Calculated properties

Q: What does transition-state theory on r2SCAN+rVV10 give for the reaction O-VCl3* + H2O + H2O → O-VCl2(OH)* + HCl + H2O (co-reactant's ligand exchange; following O-H* + VCl4 → O-VCl3* + HCl; the grafted V is bonded to one O and one OH of the surface) on α-cristobalite SiO2(101) with 4.9 single silanols per nm² (1.63 nm² cell) (remark: this method missed its lab check on barriers; the products lie above the transition state)?
A: The lg(k/s⁻¹), adsorbed state → TS, at 100 °C is 2.5, the lg(k/s⁻¹), adsorbed state → TS, at 200 °C is 4.5, the lg(k/s⁻¹), adsorbed state → TS, at 300 °C is 5.8 and the lg(k/s⁻¹), adsorbed state → TS, at 400 °C is 6.8.